Calculated properties

Formula & Space group & System & Functional & Remark & Highest zone-center phonon [cm⁻¹] \\
\hline
AgZn$_{2}$InO$_{4}$ & I-42m & uniaxial [110] strain of -3% & LDA & without LO-TO splitting & 580 \\
RbSeO4 & P-1 & on the lattice of KSeO4 & MACE-MPA-0 (machine-learned potential) & without LO-TO splitting & 860 \\